Computed values

Within DFT (PBEsol), C40 VGe2 in #181 is found to have a ρ_calc of 7.635 g/cm³, an average nearest-neighbor distance of 2.577 Å, a unit-cell parameter a of 4.752 Å, a c-axis length of 6.546 Å and an average distance from the Ge site to its 10 nearest neighbors of 2.677 Å. In the lab, it shows a = 4.806, c = 6.634 Å (C40 (CrSi2 type), metastable, synthesized at high pressure, X-ray powder diffraction).
AlCu2ScO4 in #164 was studied in DFT-LDA, where its ρ_calc equals 5.015 g/cm³, its average nearest-neighbor distance equals 1.855 Å, its unit-cell parameter a equals 2.990 Å, its c-axis length equals 11.25 Å and its average distance from the Al site to its 6 nearest neighbors equals 1.952 Å.
Within DFT (PBEsol), calcite-type FeBO3 (remark: not the ground state) is found to have a ρ_calc of 4.253 g/cm³, an average nearest-neighbor distance of 1.511 Å, a unit-cell parameter a of 4.639 Å, a c-axis length of 14.41 Å and an average distance from the Fe site to its 6 nearest neighbors of 2.029 Å. In experiments on it, the density is 4.28 g/cm³ (trigonal, 298 K, X-ray density) and a = 4.628, c = 14.488 Å (calcite type, 298 K, X-ray powder diffraction).
MnCr2O4 in Fd-3m was studied in r2SCAN meta-GGA, where its ρ_calc equals 4.942 g/cm³, its average nearest-neighbor distance equals 2.003 Å, its unit-cell parameter a equals 8.431 Å and its average distance from the Cr site to its 6 nearest neighbors equals 2.000 Å. As measured, it has a density of 4870 kg/m³ and a = 8.453 Å (spinel).
GeBi2S2Te2 in #160 was studied in rev-vdW-DF2, where its ρ_calc equals 6.978 g/cm³, its average nearest-neighbor distance equals 2.856 Å, its unit-cell parameter a equals 4.128 Å, its c-axis length equals 39.18 Å and its average first-shell bond length around the Bi site equals 3.099 Å.
CoKF3 in #123 (at 1.5 GPa) was studied in r2SCAN meta-GGA, where its ρ_calc equals 3.988 g/cm³, its average nearest-neighbor distance equals 2.169 Å, its distance from potassium to the closest atom in its first coordination shell equals 2.827 Å, its distance from potassium to the furthest atom in its first coordination sphere equals 2.841 Å and its volume change equals -1.628 %. When CoKF3 (cubic perovskite, Pm-3m) at ambient pressure is measured, the density is 3.821 g/cm³ (298 K, X-ray density).
Tl2Pb3O5F2 in #139 was studied in DFT (PBEsol), where its ρ_calc equals 9.492 g/cm³, its average nearest-neighbor distance equals 2.335 Å, its unit-cell parameter a equals 4.266 Å, its c-axis length equals 22.08 Å and its average distance from the Tl site to its 6 nearest neighbors equals 2.206 Å.
HfN in P63/mmc was studied in r2SCAN meta-GGA, where its ρ_calc equals 13.38 g/cm³, its average nearest-neighbor distance equals 2.290 Å, its unit-cell parameter a equals 3.142 Å and its average distance from the Hf site to its 6 nearest neighbors equals 2.290 Å. As measured, HfN (fcc, Fm-3m) has a density of 13.94 g/cm³.
Within DFT (PBEsol), cubic GaMn3 in #225 (remark: not the ground state) is found to have a ρ_calc of 8.645 g/cm³, an average nearest-neighbor distance of 2.446 Å, a unit-cell parameter a of 5.648 Å and an average distance from the Mn site to its 8 nearest neighbors of 2.446 Å. As measured, GaMn3 (D0_3, Fm-3m) has a = 5.91 Å (cubic, out-of-plane parameter, film on V (001)). As measured, GaMn3 (tetragonal, I4/mmm) has a density of 7184 kg/m³ (300 K, from X-ray cell).
CoFe3Li4Se8 in #166 was studied in DFT (PBEsol), where its ρ_calc equals 5.608 g/cm³, its average nearest-neighbor distance equals 2.469 Å, its unit-cell parameter a equals 7.093 Å, its c-axis length equals 18.06 Å and its average distance from the Se site to its 6 nearest neighbors equals 2.550 Å.
Within DFT (PBEsol), AlV6SiC4 in #187 is found to have a ρ_calc of 5.391 g/cm³, an average nearest-neighbor distance of 2.111 Å, a unit-cell parameter a of 2.892 Å, a c-axis length of 17.38 Å and an average first-shell bond length around the V site of 2.030 Å.
Ge6TeS2Se3 in #8 was studied in DFT (PBE), where its ρ_calc equals 4.626 g/cm³, its average nearest-neighbor distance equals 2.568 Å, its unit-cell parameter a equals 17.79 Å, its b equals 3.816 Å, its c-axis length equals 10.56 Å and its ∠(a, c) of the conventional cell equals 120.0 degrees.
Zn4SeTe3 in Pmm2 was studied in DFT (PBEsol), where its ρ_calc equals 5.668 g/cm³, its average nearest-neighbor distance equals 2.539 Å, its unit-cell parameter a equals 4.222 Å, its b equals 8.448 Å, its c-axis length equals 5.941 Å and its average distance from the Zn site to its 4 nearest neighbors equals 2.583 Å.
WTi4C5 in #166 was studied in DFT (PBEsol), where its ρ_calc equals 7.256 g/cm³, its average nearest-neighbor distance equals 2.146 Å, its unit-cell parameter a equals 3.038 Å, its c-axis length equals 37.40 Å and its average distance from the Ti site to its 6 nearest neighbors equals 2.150 Å.
Within DFT (PBE), ordered In0.75Al0.25As in #156 is found to have a ρ_calc of 4.971 g/cm³, an average nearest-neighbor distance of 2.601 Å, a unit-cell parameter a of 4.283 Å, a c-axis length of 14.11 Å and an average first-shell bond length around the As site of 2.628 Å.
Pd2LaGe2 in #139 was studied in DFT (PBEsol), where its ρ_calc equals 8.715 g/cm³, its average nearest-neighbor distance equals 2.665 Å, its unit-cell parameter a equals 4.337 Å, its c-axis length equals 10.07 Å and its average distance from the Pd site to its 4 nearest neighbors equals 2.514 Å. As measured, Pd2LaGe2 (I4/mmm) has a = 4.338, c = 10.063 Å (CeAl2Ga2 type).
Within DFT (PBE), TiO2 in C2221 is found to have a ρ_calc of 1.794 g/cm³, an average nearest-neighbor distance of 1.817 Å, a unit-cell parameter a of 5.938 Å, a b of 10.29 Å, a c-axis length of 9.683 Å and an average distance from the Ti site to its 4 nearest neighbors of 1.817 Å. Experiment gives TiO2 (rutile, P42/mnm) a density of 4.2 g/cm³ (293 K).
Within PBE+D3(BJ), InB3N4 in #25 is found to have a ρ_calc of 3.777 g/cm³, an average nearest-neighbor distance of 1.491 Å, a unit-cell parameter a of 2.654 Å, a b of 6.089 Å, a c-axis length of 5.530 Å and an average distance from the In site to its 3 nearest neighbors of 1.987 Å.
VLi2O3 in #9 was studied in DFT (PBE), where its ρ_calc equals 3.676 g/cm³, its average nearest-neighbor distance equals 1.966 Å, its unit-cell parameter a equals 5.196 Å, its b equals 8.496 Å, its c-axis length equals 5.023 Å and its ∠(a, c) of the conventional cell equals 113.2 degrees.
Y2ScGaN4 in I4/mmm was studied in DFT (PBE), where its ρ_calc equals 5.530 g/cm³, its average nearest-neighbor distance equals 2.320 Å, its unit-cell parameter a equals 4.708 Å, its c-axis length equals 9.441 Å and its average distance from the Ga site to its 6 nearest neighbors equals 2.389 Å.
Ge2Pb3C3Sn2 in #156 was studied in rev-vdW-DF2, where its ρ_calc equals 7.668 g/cm³, its average nearest-neighbor distance equals 2.392 Å, its unit-cell parameter a equals 3.669 Å, its c-axis length equals 19.32 Å and its average first-shell bond length around the Pb site equals 2.292 Å.
Within DFT (PBE), Ag3NO4 in P-43n is found to have a ρ_calc of 6.418 g/cm³, an average nearest-neighbor distance of 1.774 Å, a unit-cell parameter a of 5.923 Å and an average distance from the N site to its 4 nearest neighbors of 1.402 Å.
Zr2BiLiO6 in #146 was studied in DFT (PBEsol), where its ρ_calc equals 6.284 g/cm³, its average nearest-neighbor distance equals 2.088 Å, its unit-cell parameter a equals 5.619 Å, its c-axis length equals 14.33 Å and its average first-shell bond length around the Zr site equals 2.080 Å.
Within DFT (PBEsol), Ti2NbHfO8 in #89 (-1.6% biaxial strain in the (100) plane) (remark: doubtful: the cells may differ in a second way, such as a distortion that only some of them made, so their differences needn't come from the stated change) is found to have a ρ_calc of 6.903 g/cm³, an average nearest-neighbor distance of 1.907 Å, a distance from niobium to the closest atom in its first coordination shell of 2.049 Å, a distance from niobium to the furthest atom in its first coordination sphere of 2.215 Å and an out-of-plane strain normal to (100) of 1.630 %.